First-principles data

zinc-blende CdTe (#216)
functional: PBEsol
calculated band-gap energy: 0.65 eV
observed: band gap = 1.49 eV (300 K)

tetragonal NbRu4Zn2Ge (#123)
functional: HSEsol
calculated band-gap energy: 0.00 eV

orthorhombic TiSnO4 (#65)
functional: PBE0
calculated band-gap energy: 4.23 eV

Sn2SSeTe2 (P3m1), -2% biaxial strain in the (0001) plane
functional: HSE06+D3(BJ)
calculated band-gap energy: 0.00 eV

tetragonal Mg2CuInSe4 (#121), on the lattice of Mg2CuGaSe4
functional: GW (G0W0 from HSE06)
calculated band-gap energy: 2.18 eV

KGaSSe (R3m)
functional: HSE06+D3(BJ)
calculated band-gap energy: 1.95 eV

tetragonal BeMg3S4 (#121)
functional: HSE06
calculated band-gap energy: 4.51 eV

GaAlBP3 (Imm2)
functional: HSEsol
calculated band-gap energy: 1.40 eV

orthorhombic HfGeO4 (#65), +2% biaxial strain in the (001) plane
functional: evGW0@r2SCAN
calculated band-gap energy: 3.80 eV

RbCdYBr6 (P312)
functional: HSE06
calculated band-gap energy: 4.59 eV

Ru3Pt2Ni (P4/mmm), +0.75% biaxial strain in the (100) plane
functional: mBEEF
calculated band-gap energy: 0.00 eV

trigonal In3GaAl2N6 (#156), -2.4% biaxial strain in the (0001) plane
functional: HSE06
calculated band-gap energy: 1.48 eV

monoclinic InGa3Sb4Se4 (#8)
functional: HSE06+D3(BJ)
calculated band-gap energy: 1.34 eV

AlFeB2O6 (R-3)
functional: r²SCAN
remark: not the ground state
calculated band-gap energy: 1.84 eV

monoclinic CoFBr (#11), on the lattice of CoFCl
functional: HISS
calculated band-gap energy: 4.07 eV

LaLuScAu3 (I4/mmm)
functional: r²SCAN
calculated band-gap energy: 0.00 eV